Calculated properties

SrPbBaBN3 (I4/mmm, tetragonal) by HSE (remark: doubtful: it includes the strain energy of another functional's geometry) → energy of mixing ΔE_mix (reference states: Sr2BaBN3 and Pb2BaBN3, both in space group P4/mmm) -31.02 meV/atom